Relaxed structures from a DFT study of B on C's site next to Ge on Si's site in SiC (P63mc)

They can include metastable forms and reference structures, such as a clean host or a free molecule. Learned potentials proposed many of the starting structures, and made any amorphous part.

A periodic cell (BC199GeSi199, charge +1, net moment 2 μB), relaxed in HSE06:
400
Lattice="15.3638 0 0 -7.6819 13.3055 0 0 0 20.1123" pbc="T T T"
B 7.681 13.247 1.806
C 3.084 0.008 1.882
C 6.149 0.004 1.883
C 9.214 0.004 1.883
C 12.279 0.008 1.882
C 1.601 2.693 1.855
C 4.622 2.664 1.884
C 7.682 2.663 1.884
C 10.742 2.664 1.884
C 13.762 2.693 1.855
C 0 5.321 1.885
C 3.083 5.33 1.881
C 6.147 5.324 1.884
C 9.216 5.324 1.884
C 12.281 5.33 1.881
C -1.537 7.983 1.885
C 1.536 7.983 1.885
C 4.611 7.981 1.882
C 7.682 7.982 1.885
C 10.752 7.981 1.882
C -3.072 10.645 1.885
C 0 10.645 1.885
C 3.072 10.645 1.885
C 6.145 10.628 1.88
C 9.219 10.628 1.88
Si 3.098 1.782 2.522
Si 6.152 1.777 2.516
Si 9.211 1.777 2.516
Si 12.266 1.782 2.522
Si 4.616 4.438 2.516
Si 7.682 4.436 2.515
Si 10.748 4.438 2.516
Si -1.546 4.46 2.52
Si 1.546 4.46 2.52
Si -3.071 7.101 2.518
Si 0 7.099 2.516
Si 3.071 7.101 2.518
Si 6.147 7.094 2.516
Si 9.216 7.094 2.516
Si -4.593 9.746 2.522
Si 4.593 9.746 2.522
Si 7.682 9.747 2.525
Si -1.533 9.755 2.516
Si 1.532 9.755 2.516
Si -3.055 12.412 2.522
Si 0 12.414 2.518
Si 3.054 12.412 2.522
Ge 0 1.837 2.566
Si -6.062 12.367 2.578
Si 6.061 12.367 2.578
C 3.073 1.775 4.412
C 6.146 1.775 4.407
C 9.217 1.775 4.407
C 12.29 1.775 4.412
C -1.538 4.435 4.408
C 1.537 4.435 4.408
C 4.61 4.436 4.407
C 7.682 4.436 4.406
C 10.753 4.436 4.407
C -3.073 7.096 4.407
C 0 7.096 4.407
C 3.072 7.096 4.407
C 6.146 7.096 4.407
C 9.218 7.096 4.407
C -4.608 9.755 4.409
C -1.536 9.757 4.407
C 1.536 9.757 4.407
C 4.607 9.755 4.409
C 7.682 9.757 4.413
C -6.129 12.409 4.439
C -3.07 12.418 4.409
C 0 12.418 4.407
C 3.07 12.418 4.409
C 6.129 12.409 4.439
C 0 1.787 4.498
Si 3.086 0.006 5.049
Si 6.149 0.003 5.033
Si 9.214 0.003 5.033
Si 12.278 0.006 5.049
Si 4.614 2.664 5.034
Si 7.682 2.663 5.031
Si 10.749 2.664 5.034
Si 0 5.323 5.034
Si 3.077 5.323 5.033
Si 6.147 5.322 5.031
Si 9.217 5.322 5.031
Si 12.287 5.323 5.033
Si -1.536 7.983 5.032
Si 1.536 7.983 5.032
Si 4.61 7.979 5.033
Si 7.682 7.978 5.034
Si 10.754 7.979 5.033
Si -3.07 10.643 5.035
Si 0 10.644 5.032
Si 3.07 10.643 5.035
Si 6.143 10.63 5.05
Si 9.22 10.63 5.05
Si 1.552 2.67 5.061
Si 13.811 2.67 5.061
Si 7.682 13.297 5.056
C 3.076 0.002 6.925
C 6.146 0.001 6.916
C 9.218 0.001 6.916
C 12.287 0.002 6.925
C 1.543 2.665 6.934
C 4.611 2.662 6.917
C 7.682 2.662 6.915
C 10.753 2.662 6.917
C 13.82 2.665 6.934
C -3.074 5.322 6.916
C 0 5.322 6.916
C 3.073 5.322 6.916
C 6.146 5.322 6.915
C 9.218 5.322 6.915
C -4.609 7.983 6.916
C -1.536 7.983 6.915
C 1.536 7.983 6.915
C 4.609 7.983 6.916
C 7.682 7.982 6.917
C -3.073 10.644 6.916
C 0 10.644 6.915
C 3.072 10.644 6.916
C 6.145 10.64 6.926
C 9.219 10.64 6.926
C 7.682 13.3 6.929
Si 7.682 0.888 7.547
Si 6.147 3.549 7.547
Si 9.216 3.549 7.547
Si -1.537 6.21 7.546
Si 1.537 6.21 7.546
Si 4.61 6.209 7.546
Si 7.682 6.208 7.546
Si 10.754 6.209 7.546
Si -3.072 8.869 7.546
Si 0 8.87 7.545
Si 3.072 8.869 7.546
Si -1.535 11.532 7.546
Si 1.535 11.532 7.546
Si 1.539 0.888 7.556
Si 4.613 0.89 7.551
Si 10.75 0.89 7.551
Si 13.824 0.888 7.556
Si 0 3.551 7.554
Si 3.079 3.552 7.555
Si 12.284 3.552 7.555
Si 6.145 8.865 7.551
Si 9.218 8.865 7.551
Si -4.607 11.53 7.551
Si 4.607 11.53 7.551
Si 7.682 11.525 7.557
C 1.537 0.887 9.441
C 4.611 0.888 9.439
C 7.682 0.888 9.435
C 10.753 0.888 9.438
C 13.827 0.887 9.441
C 0 3.549 9.44
C 3.076 3.55 9.441
C 6.146 3.549 9.436
C 9.217 3.549 9.436
C 12.288 3.55 9.441
C -1.537 6.209 9.435
C 1.537 6.209 9.435
C 4.609 6.209 9.435
C 7.682 6.209 9.436
C 10.754 6.209 9.435
C -3.073 8.87 9.435
C 0 8.871 9.435
C 3.073 8.87 9.435
C 6.145 8.868 9.438
C 9.218 8.868 9.438
C -4.609 11.531 9.438
C -1.536 11.532 9.435
C 1.536 11.532 9.435
C 4.608 11.531 9.438
C 7.682 11.529 9.442
Si 0 -0.001 10.061
Si 3.074 0 10.059
Si 6.147 0 10.058
Si 9.217 0 10.058
Si 12.289 0 10.059
Si -1.538 2.663 10.06
Si 1.537 2.663 10.06
Si 4.611 2.662 10.06
Si 7.682 2.662 10.058
Si 10.752 2.662 10.06
Si -3.074 5.324 10.059
Si 0 5.324 10.058
Si 3.074 5.324 10.059
Si 6.146 5.322 10.058
Si 9.218 5.322 10.058
Si -4.609 7.982 10.058
Si -1.536 7.984 10.057
Si 1.536 7.984 10.057
Si 4.608 7.982 10.058
Si 7.682 7.981 10.059
Si -6.145 10.642 10.06
Si -3.072 10.644 10.057
Si 0 10.644 10.057
Si 3.071 10.644 10.057
Si 6.144 10.642 10.06
C 0 0 11.942
C 3.074 0 11.942
C 6.146 0 11.942
C 9.217 0 11.942
C 12.289 0 11.942
C -1.537 2.662 11.942
C 1.537 2.662 11.942
C 4.61 2.662 11.943
C 7.682 2.662 11.942
C 10.753 2.662 11.943
C -3.074 5.324 11.943
C 0 5.324 11.941
C 3.073 5.324 11.943
C 6.145 5.323 11.942
C 9.218 5.323 11.942
C -4.609 7.983 11.942
C -1.536 7.984 11.942
C 1.536 7.984 11.942
C 4.608 7.983 11.942
C 7.682 7.983 11.943
C -6.145 10.644 11.942
C -3.072 10.644 11.941
C 0 10.645 11.942
C 3.071 10.644 11.941
C 6.144 10.644 11.942
Si 0 1.775 12.567
Si 3.074 1.775 12.569
Si 6.146 1.774 12.571
Si 9.217 1.774 12.571
Si 12.29 1.775 12.569
Si -1.537 4.438 12.568
Si 1.536 4.438 12.568
Si 4.609 4.436 12.571
Si 7.682 4.435 12.571
Si 10.754 4.436 12.571
Si -3.073 7.097 12.57
Si 0 7.098 12.57
Si 3.072 7.097 12.57
Si 6.145 7.096 12.57
Si 9.218 7.096 12.57
Si -4.607 9.757 12.568
Si -1.536 9.757 12.57
Si 1.535 9.757 12.57
Si 4.607 9.757 12.568
Si 7.682 9.756 12.569
Si -6.145 12.418 12.567
Si -3.071 12.418 12.568
Si 0 12.418 12.57
Si 3.071 12.418 12.568
Si 6.144 12.418 12.567
C 0 1.776 14.457
C 3.073 1.775 14.459
C 6.146 1.774 14.462
C 9.217 1.774 14.461
C 12.29 1.775 14.459
C -1.537 4.439 14.458
C 1.536 4.439 14.458
C 4.609 4.436 14.462
C 7.682 4.436 14.462
C 10.754 4.436 14.462
C -3.072 7.098 14.461
C 0 7.098 14.462
C 3.072 7.098 14.461
C 6.145 7.097 14.462
C 9.218 7.097 14.462
C -4.606 9.756 14.458
C -1.536 9.757 14.462
C 1.535 9.757 14.462
C 4.606 9.756 14.458
C 7.682 9.757 14.459
C -6.144 12.418 14.457
C -3.07 12.417 14.458
C 0 12.418 14.462
C 3.07 12.417 14.458
C 6.144 12.418 14.457
Si 0 0 15.071
Si 3.076 -0.001 15.073
Si 6.146 0 15.081
Si 9.217 0 15.081
Si 12.288 -0.001 15.073
Si -1.537 2.665 15.072
Si 1.537 2.665 15.072
Si 4.61 2.661 15.079
Si 7.682 2.661 15.081
Si 10.753 2.661 15.079
Si -3.073 5.324 15.079
Si 0 5.324 15.079
Si 3.073 5.324 15.079
Si 6.146 5.323 15.081
Si 9.218 5.323 15.081
Si -4.609 7.984 15.08
Si -1.536 7.984 15.082
Si 1.536 7.984 15.082
Si 4.608 7.984 15.08
Si 7.682 7.984 15.08
Si -6.142 10.643 15.072
Si -3.072 10.644 15.08
Si 0 10.645 15.082
Si 3.071 10.644 15.08
Si 6.142 10.643 15.072
C 0 0 16.956
C 6.146 0 16.968
C 9.217 0 16.968
C -1.538 2.668 16.956
C 1.538 2.668 16.956
C 4.611 2.661 16.966
C 7.682 2.662 16.968
C 10.753 2.661 16.966
C -3.073 5.325 16.966
C 0 5.324 16.967
C 3.073 5.325 16.966
C 6.146 5.323 16.968
C 9.218 5.323 16.968
C -4.609 7.984 16.968
C -1.536 7.984 16.969
C 1.536 7.984 16.969
C 4.608 7.984 16.968
C 7.682 7.984 16.967
C -6.14 10.641 16.955
C -3.072 10.644 16.968
C 0 10.645 16.969
C 3.071 10.644 16.968
C 6.139 10.641 16.955
C -4.604 13.304 16.956
C 4.603 13.304 16.956
Si 1.546 0.893 17.565
Si 4.61 0.888 17.591
Si 7.682 0.888 17.594
Si 10.753 0.888 17.591
Si 13.818 0.893 17.565
Si 0 3.55 17.586
Si 6.146 3.549 17.594
Si 9.217 3.549 17.594
Si 3.076 3.552 17.587
Si 12.287 3.552 17.587
Si -1.537 6.21 17.594
Si 1.536 6.21 17.594
Si 4.61 6.21 17.593
Si 7.682 6.21 17.595
Si 10.754 6.21 17.593
Si -3.073 8.871 17.595
Si 0 8.871 17.596
Si 3.072 8.871 17.595
Si 6.145 8.87 17.591
Si 9.219 8.87 17.591
Si -4.609 11.532 17.587
Si -1.536 11.532 17.595
Si 1.536 11.532 17.595
Si 4.608 11.532 17.587
Si 7.682 11.519 17.562
C 1.555 0.898 19.447
C 13.809 0.898 19.447
C 7.682 11.506 19.441
C 4.61 0.887 19.488
C 7.682 0.888 19.489
C 10.754 0.887 19.488
C 0 3.548 19.485
C 6.147 3.55 19.488
C 9.217 3.55 19.488
C 3.08 3.554 19.479
C 12.284 3.554 19.479
C -1.537 6.21 19.489
C 1.536 6.21 19.489
C 4.61 6.211 19.487
C 7.682 6.211 19.489
C 10.753 6.211 19.487
C -3.073 8.871 19.489
C 0 8.871 19.49
C 3.072 8.871 19.489
C 6.144 8.87 19.487
C 9.219 8.87 19.487
C -4.61 11.532 19.486
C -1.537 11.532 19.49
C 1.536 11.532 19.49
C 4.609 11.532 19.486
Si 7.682 13.3 19.997
Si 3.07 0 20.096
Si 6.146 0 20.106
Si 9.217 0 20.106
Si 12.293 0 20.096
Si 1.545 2.665 20.083
Si 4.612 2.663 20.106
Si 7.682 2.662 20.109
Si 10.752 2.663 20.106
Si 13.819 2.665 20.083
Si -3.075 5.326 20.104
Si 0 5.323 20.106
Si 3.075 5.326 20.104
Si 6.146 5.324 20.108
Si 9.217 5.324 20.108
Si -4.609 7.984 20.105
Si -1.536 7.984 20.108
Si 1.536 7.984 20.108
Si 4.608 7.984 20.105
Si 7.682 7.985 20.107
Si -6.147 10.646 20.094
Si -3.072 10.645 20.106
Si 0 10.644 20.108
Si 3.072 10.645 20.106
Si 6.146 10.646 20.094

A periodic cell (BC199GeSi199, net moment 1 μB), relaxed in HSE06:
400
Lattice="15.3638 0 0 -7.6819 13.3055 0 0 0 20.1123" pbc="T T T"
Si 6.144 0 -0.002
Si 9.217 -0.001 -0.001
Si 9.222 5.32 -0.002
Si -0.001 10.644 -0.001
Si 3.072 10.642 -0.002
B 13.731 2.687 1.836
C 3.068 0.006 1.886
C 6.14 0 1.886
C 1.606 2.708 1.859
C 4.622 2.667 1.883
C 7.671 2.661 1.884
C 10.712 2.655 1.884
C 3.09 5.337 1.883
C 6.153 5.325 1.884
C 9.223 5.32 1.886
C 12.289 5.321 1.882
C 0.028 5.352 1.887
C -4.609 7.982 1.884
C -1.534 7.984 1.886
C 1.544 7.991 1.885
C 4.614 7.985 1.884
C 7.686 7.982 1.885
C -3.075 10.645 1.885
C -0.003 10.643 1.886
C 3.066 10.633 1.885
C 6.142 10.635 1.884
C 9.218 10.638 1.882
C 1.526 13.3 1.887
C 4.582 13.268 1.886
C 7.667 13.251 1.857
Si 12.229 1.731 2.538
Si 3.096 1.782 2.515
Si 6.146 1.774 2.515
Si 9.197 1.769 2.515
Si 4.618 4.441 2.513
Si 7.685 4.434 2.514
Si 10.757 4.423 2.518
Si 1.562 4.461 2.517
Si -3.068 7.101 2.518
Si 0.014 7.113 2.517
Si 3.08 7.105 2.514
Si 6.149 7.097 2.513
Si 9.22 7.093 2.514
Si -4.606 9.757 2.516
Si -1.538 9.759 2.515
Si 1.534 9.757 2.515
Si 4.606 9.754 2.513
Si 7.679 9.754 2.514
Si -6.141 12.411 2.517
Si -3.076 12.42 2.515
Si -0.007 12.416 2.514
Si 3.058 12.4 2.515
Si 6.127 12.405 2.516
Ge 0.048 1.785 2.553
Si -1.494 4.496 2.557
C 3.072 1.778 4.408
C 6.143 1.774 4.407
C 9.21 1.772 4.409
C 12.27 1.761 4.436
C 1.54 4.439 4.411
C 4.612 4.437 4.407
C 7.683 4.435 4.407
C 10.758 4.431 4.411
C -1.528 4.455 4.437
C -3.073 7.098 4.408
C 0.003 7.101 4.41
C 3.075 7.099 4.407
C 6.147 7.097 4.406
C 9.219 7.095 4.407
C -4.611 9.758 4.407
C -1.539 9.758 4.407
C 1.534 9.758 4.408
C 4.608 9.758 4.407
C 7.681 9.758 4.406
C -6.149 12.421 4.407
C -3.077 12.42 4.407
C -0.005 12.417 4.407
C 3.066 12.413 4.409
C 6.142 12.421 4.41
C 0.011 1.775 4.495
Si 3.07 0.003 5.029
Si 6.143 0 5.029
Si 4.61 2.665 5.03
Si 7.679 2.661 5.03
Si 10.746 2.656 5.039
Si 13.81 2.665 5.041
Si -3.075 5.326 5.038
Si 0.008 5.331 5.045
Si 3.078 5.326 5.031
Si 6.148 5.324 5.028
Si 9.22 5.321 5.029
Si -4.611 7.984 5.029
Si -1.535 7.985 5.03
Si 1.539 7.986 5.031
Si 4.611 7.985 5.029
Si 7.682 7.983 5.028
Si -3.074 10.646 5.029
Si -0.002 10.644 5.029
Si 3.07 10.643 5.03
Si 6.144 10.644 5.029
Si 9.216 10.644 5.029
Si 1.532 13.304 5.029
Si 4.599 13.3 5.041
Si 1.548 2.673 5.056
Si 7.677 13.296 5.051
C 3.071 0.002 6.915
C 6.143 0.001 6.914
C 9.216 -0.001 6.915
C 1.543 2.667 6.933
C 4.609 2.663 6.916
C 7.68 2.662 6.916
C 10.748 2.662 6.923
C 13.821 2.664 6.926
C 0.005 5.326 6.926
C 3.076 5.325 6.917
C 6.146 5.323 6.914
C 9.218 5.323 6.915
C 12.288 5.324 6.922
C -4.61 7.984 6.914
C -1.537 7.984 6.915
C 1.538 7.984 6.916
C 4.61 7.984 6.915
C 7.682 7.984 6.914
C -6.147 10.645 6.915
C -3.074 10.645 6.914
C -0.001 10.645 6.914
C 3.072 10.643 6.916
C 6.145 10.644 6.916
C 4.606 13.3 6.924
C 7.68 13.3 6.93
Si 1.536 0.888 7.55
Si 4.608 0.889 7.544
Si 7.68 0.888 7.543
Si 10.752 0.886 7.547
Si 13.823 0.887 7.55
Si 6.146 3.55 7.544
Si 9.215 3.549 7.547
Si -1.537 6.211 7.547
Si 1.54 6.212 7.549
Si 4.611 6.211 7.544
Si 7.682 6.21 7.543
Si 10.752 6.211 7.546
Si -3.073 8.871 7.543
Si 0 8.871 7.544
Si 3.073 8.871 7.545
Si 6.146 8.87 7.544
Si 9.218 8.871 7.543
Si -4.61 11.532 7.543
Si -1.537 11.532 7.543
Si 1.535 11.531 7.544
Si 4.608 11.529 7.548
Si 12.285 3.55 7.551
Si -0.002 3.55 7.55
Si 3.077 3.553 7.553
Si 7.68 11.528 7.55
C 1.536 0.887 9.438
C 4.608 0.888 9.435
C 7.681 0.888 9.435
C 10.753 0.887 9.437
C 13.826 0.887 9.439
C -0.001 3.549 9.439
C 6.145 3.549 9.435
C 9.216 3.55 9.437
C 12.288 3.55 9.44
C 3.075 3.551 9.441
C -1.537 6.21 9.437
C 1.538 6.211 9.439
C 4.61 6.21 9.436
C 7.682 6.21 9.435
C 10.753 6.211 9.437
C -3.073 8.871 9.434
C 0 8.871 9.435
C 3.073 8.87 9.436
C 6.146 8.87 9.435
C 9.218 8.871 9.434
C -4.61 11.532 9.434
C -1.537 11.532 9.434
C 1.536 11.531 9.435
C 4.609 11.53 9.438
C 7.681 11.529 9.439
Si -0.001 0 10.057
Si 3.073 0 10.056
Si 6.145 0 10.056
Si 9.217 0 10.056
Si 12.289 -0.001 10.057
Si -1.538 2.662 10.058
Si 1.537 2.663 10.058
Si 4.61 2.662 10.058
Si 7.681 2.662 10.056
Si 10.752 2.662 10.057
Si -3.074 5.324 10.057
Si 0 5.324 10.057
Si 3.075 5.324 10.059
Si 6.146 5.323 10.056
Si 9.217 5.323 10.057
Si -4.61 7.984 10.056
Si -1.537 7.985 10.056
Si 1.537 7.985 10.057
Si 4.61 7.984 10.057
Si 7.682 7.984 10.056
Si -6.145 10.644 10.057
Si -3.073 10.645 10.056
Si -0.001 10.645 10.056
Si 3.072 10.644 10.057
Si 6.145 10.643 10.058
C 0 0 11.942
C 3.073 0 11.941
C 6.145 0 11.941
C 9.217 0 11.94
C 12.29 -0.001 11.941
C -1.537 2.662 11.941
C 1.537 2.662 11.942
C 4.61 2.661 11.942
C 7.681 2.661 11.941
C 10.753 2.661 11.942
C -3.073 5.324 11.942
C 0 5.324 11.942
C 3.074 5.324 11.943
C 6.146 5.323 11.942
C 9.218 5.323 11.942
C -4.61 7.984 11.941
C -1.537 7.985 11.941
C 1.537 7.985 11.942
C 4.609 7.984 11.942
C 7.682 7.984 11.941
C -6.145 10.644 11.942
C -3.073 10.645 11.941
C -0.001 10.645 11.941
C 3.072 10.644 11.942
C 6.145 10.644 11.943
Si 0 1.774 12.568
Si 3.074 1.774 12.569
Si 6.146 1.774 12.57
Si 9.217 1.773 12.568
Si 12.29 1.774 12.568
Si -1.536 4.436 12.568
Si 1.537 4.436 12.569
Si 4.61 4.436 12.571
Si 7.682 4.435 12.57
Si 10.754 4.436 12.569
Si -3.073 7.098 12.569
Si 0 7.098 12.569
Si 3.073 7.098 12.571
Si 6.146 7.097 12.57
Si 9.218 7.097 12.57
Si -4.609 9.758 12.57
Si -1.537 9.758 12.57
Si 1.536 9.758 12.571
Si 4.608 9.758 12.57
Si 7.682 9.757 12.57
Si -6.145 12.418 12.569
Si -3.073 12.419 12.57
Si -0.001 12.418 12.57
Si 3.071 12.418 12.569
Si 6.145 12.418 12.569
C 0.001 1.774 14.457
C 3.075 1.773 14.458
C 6.146 1.773 14.461
C 9.216 1.772 14.458
C 12.29 1.773 14.457
C -1.536 4.436 14.457
C 1.537 4.436 14.459
C 4.61 4.436 14.461
C 7.682 4.435 14.461
C 10.754 4.435 14.459
C -3.072 7.099 14.458
C 0 7.099 14.459
C 3.073 7.098 14.461
C 6.146 7.097 14.462
C 9.219 7.097 14.462
C -4.608 9.757 14.461
C -1.537 9.758 14.462
C 1.536 9.758 14.462
C 4.608 9.758 14.461
C 7.682 9.757 14.461
C -6.144 12.417 14.458
C -3.072 12.418 14.462
C -0.001 12.418 14.462
C 3.07 12.417 14.458
C 6.145 12.418 14.459
Si 0.002 -0.001 15.076
Si 3.073 0 15.081
Si 6.145 0 15.083
Si 9.217 -0.001 15.082
Si -1.536 2.661 15.076
Si 1.539 2.66 15.076
Si 4.61 2.661 15.081
Si 7.682 2.66 15.082
Si 10.752 2.659 15.075
Si -3.072 5.325 15.076
Si 0 5.325 15.076
Si 3.073 5.324 15.08
Si 6.146 5.323 15.082
Si 9.219 5.322 15.082
Si -4.608 7.984 15.082
Si -1.536 7.984 15.082
Si 1.536 7.984 15.082
Si 4.609 7.984 15.082
Si 7.682 7.983 15.082
Si -6.145 10.644 15.081
Si -3.073 10.645 15.083
Si -0.001 10.645 15.083
Si 3.072 10.645 15.082
Si 6.145 10.644 15.081
Si 4.606 13.304 15.076
C 3.073 0 16.968
C 6.145 0 16.969
C 9.217 -0.001 16.968
C -1.537 2.661 16.958
C 1.542 2.66 16.958
C 4.612 2.661 16.966
C 7.682 2.66 16.967
C 10.749 2.658 16.956
C -3.072 5.327 16.957
C 0.002 5.327 16.958
C 3.075 5.325 16.965
C 6.147 5.323 16.968
C 9.219 5.322 16.968
C -4.608 7.983 16.968
C -1.536 7.984 16.968
C 1.537 7.984 16.968
C 4.61 7.984 16.968
C 7.683 7.983 16.968
C -6.144 10.643 16.966
C -3.073 10.644 16.969
C -0.001 10.644 16.969
C 3.072 10.644 16.968
C 6.145 10.644 16.965
C -7.678 13.303 16.958
C 4.604 13.302 16.957
Si 1.536 0.889 17.591
Si 4.609 0.888 17.596
Si 7.681 0.887 17.597
Si 10.754 0.886 17.594
Si 13.825 0.878 17.576
Si 6.147 3.549 17.595
Si 9.218 3.547 17.595
Si 0.007 3.553 17.578
Si 3.077 3.551 17.59
Si 12.282 3.551 17.573
Si -1.535 6.208 17.593
Si 1.538 6.21 17.595
Si 4.611 6.21 17.596
Si 7.684 6.209 17.597
Si 10.756 6.209 17.595
Si -3.072 8.87 17.597
Si 0 8.87 17.597
Si 3.073 8.87 17.596
Si 6.146 8.87 17.596
Si 9.219 8.87 17.596
Si -4.609 11.532 17.596
Si -1.537 11.531 17.598
Si 1.536 11.531 17.598
Si 4.608 11.531 17.595
Si 7.682 11.529 17.59
C 12.268 3.557 19.448
C 1.534 0.89 19.487
C 4.608 0.888 19.489
C 7.68 0.886 19.49
C 10.753 0.885 19.487
C 13.823 0.868 19.452
C 6.148 3.55 19.487
C 9.216 3.547 19.487
C 0.014 3.557 19.454
C 3.082 3.554 19.479
C -1.534 6.207 19.488
C 1.54 6.211 19.488
C 4.614 6.212 19.487
C 7.686 6.209 19.489
C 10.757 6.209 19.489
C -3.071 8.87 19.49
C 0.001 8.87 19.49
C 3.074 8.87 19.488
C 6.148 8.869 19.488
C 9.221 8.869 19.488
C -4.61 11.533 19.49
C -1.537 11.532 19.49
C 1.535 11.53 19.49
C 4.607 11.528 19.487
C 7.683 11.525 19.48
Si 13.821 2.662 20.034
Si 3.07 0.003 20.109
Si 1.543 2.673 20.09
Si 4.612 2.664 20.107
Si 7.681 2.661 20.11
Si 10.754 2.659 20.108
Si -3.068 5.314 20.103
Si 0.004 5.319 20.107
Si 3.078 5.326 20.107
Si 6.149 5.323 20.109
Si -4.607 7.982 20.108
Si -1.535 7.981 20.11
Si 1.539 7.984 20.11
Si 4.612 7.984 20.109
Si 7.684 7.983 20.11
Si -6.146 10.643 20.106
Si -3.073 10.645 20.11
Si 6.144 10.643 20.108
Si 4.608 13.304 20.11
Si 7.674 13.302 20.088
